First-principles data

| compound | space group | system | theory | remark | result |
|---|---|---|---|---|---|
| orthorhombic Hf0.5Zr0.5O2(100) on amorphous SiO2 | - | Hf atom (bonded to 7 O at 1.91 to 2.48 Å; 2.2 Å from the defect's centre; 1.1 Å into the orthorhombic Hf0.5Zr0.5O2 from the interface) at an O vacancy (charge +2; 1.8 Å into the orthorhombic Hf0.5Zr0.5O2 from the interface) in a stack | r²SCAN ΔSCF on HSE06 geometries | atoms' shifts narrowly missed their lab check; one small model of the interface; the alloy is an ordered stand-in; the frozen core made Hf's shifts 21% too large in test molecules | Hf 4f core-level shift relative to the same atom in the defect-free structure 0.71 eV |
| o-HfO₂(100) on a-SiO₂ | - | Hf atom (bonded to 7 O at 2.02 to 2.34 Å; 4.0 Å into the orthorhombic HfO2 from the interface) in a stack | PBEsol ΔSCF on HSE06 geometries | atoms' shifts narrowly missed their lab check; one small model of the interface; the frozen core made Hf's shifts 21% too large in test molecules | Hf 4f CLS (ref. mean BE inside o-HfO₂) -0.07 eV; initial-state part of the Hf 4f shift (relative to the mean line inside the orthorhombic HfO2) -0.09 eV; final-state (screening) part of the Hf 4f shift (relative to the mean line inside the orthorhombic HfO2) 0.02 eV |
| monoclinic hafnium oxide | #14 | fluorine-on-oxygen substitution complexed with a carbon-on-oxygen substitution, charge -1, on the O site with 4 Hf at 2.14 to 2.25 Å and the O site with 3 Hf at 2.04 to 2.14 Å, atom: Hf with 5 O at 2.06 to 2.26 Å, 1 C at 2.11 Å and 1 F at 2.34 Å, 2.1 Å from the defect | r²SCAN ΔSCF | such values missed their lab check, which had only other elements; the frozen core may make Hf's shifts 10 to 20% too large | Hf 4f core-electron binding energy shift (ΔCEBE) relative to the pristine lattice -1.05 eV; initial-state term of ΔE_B(Hf 4f) (defective minus perfect crystal) -0.74 eV; screening contribution to the Hf 4f binding-energy shift with respect to the pristine crystal -0.31 eV |
| HfZrO4 | Pc | interstitial H next to interstitial H, polar orthorhombic phase, Hf and Zr in alternate (001) planes, charge -2, atom: Hf with 1 H at 2.02 Å and 7 O at 2.06 to 2.26 Å, 2.0 Å from the defect | PBEsol ΔSCF on r²SCAN geometries | such values missed their lab check, which had only other elements; the frozen core may make Hf's shifts 10 to 20% too large | Hf 4f core-electron binding energy shift (ΔCEBE) relative to the pristine lattice -0.56 eV |
| amorphous HfO₂ film with TiN(001) top and bottom electrodes and 5.2 × 10¹⁴ cm⁻² of extra oxygen | - | Hf atom (bonded to 5 O at 1.88 to 2.15 Å; bonded to the added O; 3.4 Å into the amorphous HfO2 from the electrode's outer plane) at interstitial O (4.3 Å into the amorphous HfO2 from the electrode's outer plane) in a stack | PBEsol ΔSCF on r²SCAN geometries | atoms' shifts narrowly missed their lab check; one small model of the interface; the stack has a lower, rebuilt form; includes a wider rearrangement of the stack; atoms move off their sites; the shift's zero is unsure by a few tenths of an eV; the frozen core made Hf's shifts 21% too large in test molecules | ΔE_B(Hf 4f) relative to the mean E_B 3 to 5.5 Å from the metal in amorphous HfO₂ without the defect -0.56 eV; Hf 4f binding-energy shift excluding final-state screening, referenced to the average 3 to 5.5 Å from the metal in amorphous HfO₂ without the defect -0.68 eV; Hf 4f final-state shift relative to the mean line of defect-free amorphous HfO₂ between 3 and 5.5 Å from the metal 0.12 eV |
| a-HfO₂-coated a-Al₂O₃ | - | Hf atom (bonded to 6 O at 2.00 to 2.44 Å and 1 Hf at 3.60 Å; 1.9 Å from the defect's centre; 3.7 Å into the amorphous HfO2 from the interface) at an O vacancy (charge 0; 4.1 Å into the amorphous HfO2 from the interface) in a stack | PBEsol ΔSCF on HSE06 geometries | atoms' shifts narrowly missed their lab check; one small model of the interface; the frozen core made Hf's shifts 21% too large in test molecules | ΔE_B(Hf 4f) referenced to the average line position inside the a-HfO₂ layer without the defect -0.63 eV; initial-state Hf 4f CLS vs. the mean line of the defect-free a-HfO₂ interior -0.10 eV; screening contribution to the Hf 4f binding-energy shift with respect to the average inside the a-HfO₂ without the defect -0.53 eV |